Computed values

Compound; Space group; Functional; Volume [Å³ per atom]
CsI6LiTc; P312; r2SCAN+rVV10; 44